First-principles data

| Compound | Space group | Case | Functional | Remark | Franck–Condon relaxation energy in charge state +4 after a vertical transition from charge state +3 [eV] | HR factor, q = +4, starting at the q = +3 geometry | Effective harmonic phonon energy of the q = +4 potential energy curve in the +4/+3 configuration coordinate diagram [meV] | Franck–Condon relaxation energy in charge state +3 after a vertical transition from charge state +4 [eV] | HR factor, q = +3, starting at the q = +4 geometry | Effective harmonic phonon energy of the q = +3 potential energy curve in the +4/+3 configuration coordinate diagram [meV] |
|---|---|---|---|---|---|---|---|---|---|---|
| monoclinic HfO2 | P21/c | N on O's site, on the O site with 3 Hf neighbours at a mean 2.08 Å, net spin 1 μB at charge +4 and 0 μB at charge +3, in a metastable form at charge +4 | DD-r²SCAN | it has rearranged away from the named sites; one charge is never the lowest (negative U); such values missed their lab check | 1.44 | 35 | 36 | 1.44 | 37 | 34 |